Computed values

- Au2CuGe3 (P-3m1, trigonal), +1.5% biaxial strain in the (0001) plane: r2SCAN+D3(BJ) volume per atom 18.1 Å^3/atom
- FeCoTe2, two-dimensional (2D) nanosheet, +0.75% biaxial strain in its plane: DFT-PBEsol (remark: doubtful) D(E) averaged from about 0.2 eV below to about 0.2 eV above E_F 0.640 states/eV per atom, E(ε) − E(0) 0.737 meV atom⁻¹, average in-plane stress σ_2D (+ tensile, − compressive) 0.452 N/m
- Ta3PbS6 (P6_3/mcm, hexagonal): DFT (LDA) D(E) averaged from about 0.4 eV below to about 0.4 eV above E_F 0.266 states/eV per atom
- SbFeO3 (R3m, rhombohedral): DFT-PBE directional harmonic mean hole mass ⟨1/m_h*⟩⁻¹ 1.632 m0, maximum phonon frequency at Γ (simulation cell) 634.2 cm⁻¹, max. atomic spin moment m_s 3.736 μB
- CrGa4 (C2/m, monoclinic): DFT-PBEsol D(E) averaged from about 0.4 eV below to about 0.4 eV above E_F 0.500 states/eV per atom, max. atomic spin moment m_s 2.552 μB
- HfZrWC (P-6m2, hexagonal): vdW-DF2 (remark: doubtful: it includes the strain energy of another functional's geometry) ΔE_f -0.17 eV atom⁻¹
- WReS4, two-dimensional (2D) nanosheet, +2% uniaxial strain along a shortest lattice vector: DFT (LDA) D(E) averaged from about 0.2 eV below to about 0.2 eV above E_F 0.538 states/eV per atom, E(ε) − E(0) 3.225 meV atom⁻¹, uniaxial membrane stress (negative in compression) 1.736 N/m
- InGa2AlO6 (R3, rhombohedral), +1% biaxial strain in the (0001) plane: DFT-PBE E(ε) − E(0) 2.506 meV atom⁻¹, average in-plane stress (σ_xx + σ_yy)/2 (tensile > 0) 4.095 GPa
- 3R-molybdenum diselenide (R3m, rhombohedral), +1.5% biaxial strain in the (0001) plane: r2SCAN+rVV10 lowest zone-centre optic mode frequency (negative when imaginary) 167.3 cm⁻¹
- MgCd2HgTe4 (Cm, monoclinic): DFT-PBEsol directional harmonic mean hole mass ⟨1/m_h*⟩⁻¹ 0.156 m0
- MoTe2, sheet, +4.8% uniaxial strain along a shortest lattice vector, other dimensions held: MACE-MPA-0 (machine-learned potential) (remark: without LO-TO splitting) ω_max(Γ) 257 cm⁻¹
- VCrB7C (Pm), +2.25% biaxial strain in the (001) plane: MACE-MPA-0 (machine-learned potential) volume per atom 7.8 Å^3/atom
- ScInAl2N4 (Pm), +3.6% uniaxial strain along [010]: DFT-PBE electron effective mass 0.24 m0
- Na2ZnCrF7 (Imma, orthorhombic): PBE+U net magnetic moment μ 0.27 μB/atom
- L10 CoPt, spins ferromagnetic: AM05 theoretical band gap E_g 0.00 eV [expt.: CoPt (phase not stated): band gap 0 eV (metallic, no gap)]
- titanium dioxide (TiO2) (Fd-3m, cubic), -2.25% biaxial strain in the (110) plane: DFT-PBEsol (remark: doubtful) lowest zone-centre optic mode frequency (negative when imaginary) -76.15 cm⁻¹
- Co10B4CTe (I422), -1% biaxial strain in the (001) plane: DFT-PBE volume per atom 9.3 Å^3/atom
- CsCl-type cobalt aluminide: WC ΔE_f -0.62 eV atom⁻¹ [expt.: formation enthalpy -26.4 kcal/mol (298 K)]
- Co2Pd2SiGe (P3m1), -2.25% uniaxial strain along [0001]: PBE+rVV10L D(E) averaged from about 0.2 eV below to about 0.2 eV above E_F 0.669 states/eV per atom
- Ca3Ag3P2Sb (P-6, hexagonal): PET-OMat-S (machine-learned potential) compression modulus 58 GPa
- NiPd (R-3m): DFT-PBEsol (remark: doubtful) net magnetic moment μ 0.53 μB/atom
- rock-salt zirconium nitride, +4.5% biaxial strain in the (110) plane, other dimensions held: DFT-r2SCAN (remark: without LO-TO splitting) ω_max(Γ) 425 cm⁻¹
- lead metaniobate (PbNb2O6) (R3, rhombohedral), +0.5% biaxial strain in the (0001) plane: DFT-PBE out-of-plane strain ε_⊥ for the (0001) orientation -0.045 %
- MgCr2O4 (Cmc21), -0.5% uniaxial strain along [001]: DFT-PBE (remark: doubtful) directional harmonic mean hole mass ⟨1/m_h*⟩⁻¹ 8.598 m0